Computed values

When the etch step (*O)SiF2(CH3) + HF(g) + NH3(g) → *OH + NH3(g) + SiF3(CH3)(g) (HF breaking the last Si-O back bond, with NH3 as the proton's relay) on α-cristobalite SiO2(101) with 4.9 single silanols per nm² (1.63 nm² cell) is calculated with RPBE//r2SCAN+rVV10 (remark: r2SCAN+rVV10 missed its lab check on barriers; a barrierless path may exist; a higher saddle may lie on the way; the saddle covers only a later part of the step; the saddle covers only part of the step), the reverse barrier (from the adsorbed products) is 0.41 eV. When an O dangling bond (one Si neighbour) near the interface of SiO2 on Si-matched strained Si0.5Ge0.5(001) (5.3 Å into the amorphous SiO2 from interface 1, total charge 0, reaction: O-H + H′2 → O-H′ + HH′) is calculated with HSE06 hybrid DFT (remark: one path at one site in one model; the products have a lower arrangement; this method missed its lab check), the reverse barrier is 2.89 eV.